Simulation summary

Calculations on the abstraction SnCl₄(g) + H(g) → SnCl₃(g) + HCl(g) with PW6B95-D3(BJ)//ωB97X-D3(BJ) yield an enthalpy change from reactants to products at 298 K of -91.5 kJ mol⁻¹.

With CCSD(T)//PBE0-D3(BJ), we obtain for the gas-phase reaction cyclo[C(CH3)CH2CH2CH2CH2CH] → cyclo[C(CH3)CH2CH2CH2CHCH] + H (remark: not checked against measurements) a molar enthalpy of reaction at 298 K of 350.1 kJ mol⁻¹.

With ωB97M-V//PBE0-D3(BJ), we obtain for the gas-phase reaction AlH(CH3)Br → AlH(CH3) + Br (remark: not checked against measurements) a molar enthalpy of reaction at 298 K of 438.5 kJ mol⁻¹.

With PBE0-D3(BJ), we obtain for the gas-phase reaction HfEt4 + NH3 → HfEt3(NH2) + C2H6 (remark: not checked against measurements) a reaction enthalpy change, ΔH_rxn (298 K) of -121.9 kJ mol⁻¹ and a reaction entropy change at 298 K, 1 bar of 8 J/(mol K).

Calculations on the gas-phase reaction AlH(CH3)Cl → Al(CH2)Cl + H2 with CCSD(T)//PBE0-D3(BJ) (remark: not checked against measurements) yield a molar enthalpy of reaction at 298 K of 289.6 kJ mol⁻¹.

With RPBE//PBE0-D3(BJ), we obtain for the gas-phase reaction Al(CH3CH(CH2)CH3)2(dmap) → Al(CH3NCH2CH(CH3)O)(CH3CH(CH2)CH3)2 + CH3 (dmap: 1-dimethylamino-2-propoxide) (remark: not checked against measurements) a molar enthalpy of reaction at 298 K of 240.8 kJ mol⁻¹.

With PW6B95-D3(BJ)//ωB97X-D3(BJ), we obtain for the gas-phase oxidative addition RhCp(CO) + H2 → RhH2Cp(CO) (remark: the same calculation in ωB97M-V missed its lab check on transition metals' reaction enthalpies) an enthalpy change from reactants to products at 298 K of -141.9 kJ mol⁻¹.

With r2SCAN-D4//PBE0-D3(BJ), we obtain for the gas-phase reaction CH2ICHO → CH2CHO + I a molar enthalpy of reaction at 298 K of 177.2 kJ mol⁻¹.

Calculations on the gas-phase conversion of Ir(CH₂CHCH₂)(CO)₃ to IrCl(CO)₃ via protonolysis by HCl with release of CH₃CHCH₂ with CCSD(T)//ωB97X-D3(BJ) (remark: the same calculation in ωB97M-V missed its lab check on transition metals' reaction enthalpies) yield an enthalpy change from reactants to products at 298 K of -48.4 kJ mol⁻¹.

With rev-vdW-DF2//PBE0-D3(BJ), we obtain for the gas-phase reaction WI3 → WI2 + I (remark: not checked against measurements) a molar enthalpy of reaction at 298 K of 308.2 kJ mol⁻¹.

With CCSD(T)//ωB97X-D3(BJ), we obtain for the vapor-phase conversion of Al(CH₃)₂Cl and SiH₂Cl₂ into Al(CH₃)Cl₂ and SiH₂ClCH₃ by exchange of ligands (remark: not checked against measurements) an enthalpy change from reactants to products at 298 K of -71.3 kJ mol⁻¹.

With ωB97M-V//PBE0-D3(BJ), we obtain for the gas-phase reaction Al(CH3CH(CH2)CH3)2(Me-amd) → Al(CH3CH(CH2)CH3)(Me-amd)(CH2) + CH3CHCH3 (Me-amd: N,N'-dimethylacetamidinate) (remark: not checked against measurements) a molar enthalpy of reaction at 298 K of 343.6 kJ mol⁻¹.

Calculations on the gas-phase reaction MoH6 + H2O → MoH5(OH) + H2 with ωB97M(2)//PBE0-D3(BJ) (remark: not checked against measurements) yield a reaction enthalpy change, ΔH_rxn (298 K) of -158.4 kJ mol⁻¹.

Calculations on the gas-phase oxidative addition Ru(dmbd)(CO)2 + Si2H6 → Ru(SiH3)2(dmbd)(CO)2 (dmbd: 2,3-dimethylbutadiene) with ωB97M-V//ωB97X-D3(BJ) (remark: this method missed its lab check on transition metals' reaction enthalpies; the bond is only partly broken in the product) yield an enthalpy change from reactants to products at 298 K of -153.9 kJ mol⁻¹, a ΔG_rxn (100 °C, 1 bar) of -80.3 kJ mol⁻¹, a ΔG_rxn (200 °C, 1 bar) of -60.6 kJ mol⁻¹, a ΔG_rxn (300 °C, 1 bar) of -41.2 kJ mol⁻¹ and a ΔG_rxn (400 °C, 1 bar) of -21.9 kJ mol⁻¹.

Calculations on the gas-phase reaction cyclo[C(CH3)(SiI3)CHCHCHCH] → cyclo[C(CH3)(SiI2)CHCHCHCH] + I with PBE0-D3(BJ) (remark: not checked against measurements) yield a molar enthalpy of reaction at 298 K of 282.5 kJ mol⁻¹ and a ΔS at 298 K and 1 bar of 147 J/(mol K).

Calculations on the gas-phase reaction SnMe(NMe2)3 + HF → SnMeF(NMe2)2 + HNMe2 with ωB97M-V//PBE0-D3(BJ) (remark: not checked against measurements) yield a reaction enthalpy change, ΔH_rxn (298 K) of -71.2 kJ mol⁻¹, a reaction Gibbs free energy at 298 K and 1 bar of -84 kJ mol⁻¹, a reaction Gibbs free energy at 500 K and 1 bar of -93 kJ mol⁻¹ and a reaction Gibbs free energy at 700 K and 1 bar of -101 kJ mol⁻¹.

Calculations on the gas-phase reaction RuCpEt(CO)2 + NH3 → RuEt(NH2)(CO)2 + CpH with CCSD(T)//PBE0-D3(BJ) (remark: not checked against measurements) yield a reaction enthalpy change, ΔH_rxn (298 K) of 210.8 kJ mol⁻¹.

With r2SCAN-D4//ωB97X-D3(BJ), we obtain for the gas-phase conversion of SiF₄ to SiF₃OCH₃ via protonolysis by CH₃OH with release of HF an enthalpy change from reactants to products at 298 K of 29.3 kJ mol⁻¹.

Calculations on the gas-phase reaction MoOCl3 → MoOCl2 + Cl with r2SCAN+rVV10//PBE0-D3(BJ) yield a molar enthalpy of reaction at 298 K of 351.5 kJ mol⁻¹.

Calculations on the gas-phase reaction CH3CH2OH + Si(OH)(OSiH3)3 → H2O + Si(OSiH3)3(OCH2CH3) (second reactant: a molecular model of a lone silanol; surface modeled: silica) with ωB97M-V//ωB97X-D3(BJ) (remark: not checked against measurements) yield an enthalpy change from reactants to products at 298 K of -7.6 kJ mol⁻¹, a ΔG_rxn (100 °C, 1 bar) of 6.4 kJ mol⁻¹, a ΔG_rxn (200 °C, 1 bar) of 10.7 kJ mol⁻¹, a ΔG_rxn (300 °C, 1 bar) of 15.1 kJ mol⁻¹ and a ΔG_rxn (400 °C, 1 bar) of 19.6 kJ mol⁻¹.

Calculations on the gas-phase reaction GaEtCl2 → GaHCl2 + C2H4 with PBE0-D3(BJ) (remark: not checked against measurements) yield a reaction enthalpy change, ΔH_rxn (298 K) of 139.9 kJ mol⁻¹ and a reaction entropy change at 298 K, 1 bar of 142 J/(mol K).

Calculations on the gas-phase reaction Zr(OiPr)4 → ZrH(OiPr)3 + Me2CO with ωB97M(2)//PBE0-D3(BJ) (remark: not checked against measurements) yield a reaction enthalpy change, ΔH_rxn (298 K) of 216.6 kJ mol⁻¹.

Calculations on the gas-phase ligand exchange Pt(acac)2 + Si2H6 → PtH(acac) + CH3C(O)CHC(CH3)OSiH2SiH3 (acac: acetylacetonate) with r2SCAN-D4//ωB97X-D3(BJ) (remark: not checked against measurements) yield an enthalpy change from reactants to products at 298 K of 153.1 kJ mol⁻¹.

Calculations on the gas-phase reaction Sn(NEt2)2 → SnH(NEt2) + EtN=CHMe with ωB97M(2)//PBE0-D3(BJ) (remark: not checked against measurements) yield a reaction enthalpy change, ΔH_rxn (298 K) of 105.1 kJ mol⁻¹.